DFT results

erbium ruthenium gallium carbide ErRu2GaC [Cmcm] / HSE06 / magnetic moment per atom: 0.77 Bohr magnetons per atom
Sc2CrCu9 intermetallic [P4/mmm], using the Sc2CrNi9 cell parameters / mBEEF / magnetic moment per atom: 0.38 Bohr magnetons per atom
tungsten chromium platinum nitride WCr2PtN [P4/mmm] / HSE03 / magnetic moment per atom: 0.00 Bohr magnetons per atom
platinum copper fluoride PtCuF4 [C2/m], using the PtAgF4 cell parameters / WC (remark: doubtful: the smearing may have much effect on the result) / magnetic moment per atom: 0.00 Bohr magnetons per atom
alpha-O [C2/m], -1% uniaxial strain along [010] / r2SCAN+D3(BJ) (remark: doubtful: a reported test of magnetic order or of stability may not show what is said of it) / magnetic moment per atom: 1.00 Bohr magnetons per atom
Ti2MnFePd2Al2 [P-4m2] / LDA / magnetic moment per atom: 0.03 Bohr magnetons per atom
Mn3Pt4Ni4 [Immm], -0.75% biaxial strain in the (001) plane / PBEsol (remark: not the ground state) / magnetic moment per atom: 1.04 Bohr magnetons per atom
infinite-layer NiLaO2 / HSE06 / magnetic moment per atom: 0.24 Bohr magnetons per atom
MnO [R3m] / HSE06 (remark: not the ground state) / magnetic moment per atom: 2.50 Bohr magnetons per atom
pentavanadium octasulfide [C2/m], ε_biax = +0.5% in the (100) plane / HSE06 / magnetic moment per atom: 0.69 Bohr magnetons per atom
Ti3FePdNi3 [P4mm], on the lattice of Mn3FePdNi3 / PBEsol / magnetic moment per atom: 0.42 Bohr magnetons per atom
spinel CoFe2O4 [Fd-3m], at 3 GPa / PBEsol (remark: doubtful: two programs disagree under PBEsol) / magnetic moment per atom: 0.71 Bohr magnetons per atom [measured: CoFe2O4 (inverse spinel, Fd-3m) at ambient pressure: saturation moment per atom = 0.529 μB (extrapolated to 0 K)]
molybdenum vanadium sulfide Mo3VS8 [P-6m2], ε_biax = +1.5% in the (0001) plane / rev-vdW-DF2 / magnetic moment per atom: 0.06 Bohr magnetons per atom
iron nickel arsenide FeNi5As [P4/mmm] / LAK / magnetic moment per atom: 0.85 Bohr magnetons per atom
scandium chromium hafnium nitride Sc3CrHf3N8 [R-3m] / r2SCAN / magnetic moment per atom: 0.18 Bohr magnetons per atom
Mn2RuPd6 intermetallic [Fmmm] / PBEsol (remark: doubtful) / magnetic moment per atom: 0.71 Bohr magnetons per atom